Calculated properties

Pt4NiAl2Si3 [Amm2] by r2SCAN meta-GGA (remark: doubtful) => electronic density of states near the Fermi level (within about 0.2 eV) 0.281 states/eV per atom
CrFeCo₄Al₂ [R3̄m] by optB88-vdW => electronic density of states near the Fermi level (within about 0.2 eV) 0.597 states/eV per atom, spin polarisation near the Fermi level 96.20 %, maximum atom-resolved spin moment 2.662 μB
Pd₃Ag [Cmmm] by r2SCAN meta-GGA => electronic density of states near the Fermi level (within about 0.2 eV) 1.068 states/eV per atom, mean Fermi velocity ⟨v_F⟩ 3.463 10⁵ m/s, Voigt–Reuss–Hill shear modulus 51.28 GPa, isotropic Young's modulus in the Voigt–Reuss–Hill (VRH) scheme 139.2 GPa, Poisson's ratio ν_H in the Hill approximation 0.357, longitudinal acoustic velocity (polycrystalline average) 4.492 km/s
Np2Pt2Tl [P4/mbm] by LDA (VWN) (remark: not the ground state) => electronic density of states near the Fermi level (within about 0.2 eV) 3.506 states/eV per atom, spin polarisation near the Fermi level 82.72 %, maximum atom-resolved spin moment 3.361 μB
Ti₂AlC MAX phase [P6₃/mmc], -1% uniaxial strain along [1-100] by MS-PBEl => electronic density of states near the Fermi level (within about 0.2 eV) 0.343 states/eV per atom, strain energy E_s 1.333 meV/atom, uniaxial stress σ (positive in tension) -2.945 GPa
WMo₂ReS₈, nanosheet by r2SCAN meta-GGA => electronic density of states near the Fermi level (within about 0.2 eV) 0.271 states/eV per atom
TaRhAu [I4mm], -1.2% biaxial strain in the (001) plane by DFT (PBEsol) => electronic density of states near the Fermi level (within about 0.2 eV) 0.591 states/eV per atom, mean Fermi velocity ⟨v_F⟩ 3.664 10⁵ m/s, strain energy E_s 5.769 meV/atom, average in-plane stress (σ_xx + σ_yy)/2 (tensile > 0) -4.789 GPa
Mo₂IrO₆ [P3̄m1], at 10 GPa by r2SCAN meta-GGA (remark: not the ground state) => electronic density of states near the Fermi level (within about 0.2 eV) 0.172 states/eV per atom, spin polarisation near the Fermi level -15.43 %, maximum atom-resolved spin moment 1.381 μB